Computed values

RbGdHgSe3 [Cmcm] by r²SCAN+rVV10 -> electron effective mass 0.28 mₑ
K5HF4 [C2/m] by r2SCAN -> density of states effective mass for electrons 0.92 mₑ, effective conduction band density of states (300 K) 2.2e+19 cm⁻³, CB1–CB2 separation 0.93 eV, hole effective mass 6.8 mₑ, valence band DOS mass 14 mₑ, valence-band effective DOS at 300 K 1.3e+21 cm⁻³
TlIn2WF8 [C2/m] by r²SCAN+U -> magnetic moment 0.0 μB per atom
RhPSe [Pmn21] by r2SCAN -> effective hole mass parallel to b 0.29 mₑ, a-axis hole effective mass 0.31 mₑ, effective mass of holes in the c direction 0.70 mₑ
TiNiZn5 [P4/mmm] by r2SCAN -> shear modulus G 56.1 GPa, E 144 GPa, transverse contraction ratio 0.28, calculated density 7.07 g/cm^3, bulk modulus (K) 111 GPa, universal anisotropy index A^U 1.3
BaPdCuSi2 [I-4m2] by r2SCAN -> color coordinate L* 70, a* 15, color parameter b* 6, chroma (C*_ab) 16
La2NiSi [P21/m] by r2SCAN -> bulk modulus K 48 GPa
Li2YPO [P4/mmm] by r2SCAN -> electron effective mass 0.09 mₑ
TiRhPtIn [I-4m2] by r2SCAN -> reflectivity at 450 nm 55 %, reflectivity at 550 nm 54 %, reflectivity at 633 nm 55 %, reflectivity at 650 nm 55 %
γ-potassium carbonate by r2SCAN -> ∂E_g/∂p 245 meV/GPa, calculated band gap volume deformation potential -6.30 eV, calculated change in the smallest direct energy gap per unit volumetric strain -6.53 eV, bulk modulus (K) 25.7 GPa
V2Fe2Au [P4/mbm] by r2SCAN -> average Bader volume of V 10.5 Å^3, average Bader volume of Fe 13.6 Å^3, average Bader volume of Au 20.2 Å^3
BaMnV2O8 [C2/m] by r²SCAN+U -> Pugh's ratio B/G 1.66, longitudinal sound velocity 5.15 km s⁻¹, transverse speed of sound 2.98 km s⁻¹, v_m 3.31 km s⁻¹, Debye temperature θ_D 403 K, κ_L,min 1.0 W m-1 K-1
Na4PdPtH4 [P4/mmm] by r2SCAN -> mean Bader charge on sodium atoms 0.82 e, mean Bader charge on palladium atoms -0.58 e, mean Bader charge on platinum atoms -0.73 e, mean Bader charge on hydrogen atoms -0.49 e
CaFe5Si3 [Cmcm] by r2SCAN -> magnetic moment 1.3 μB per atom
ordered Zr0.5Ti1.5Se3 [R-3] by r2SCAN -> largest sphere-integrated spin magnetisation 0.84 μ_B
Nb6O13 [C2/m] by HSE06 -> calculated energy band gap 0.0 eV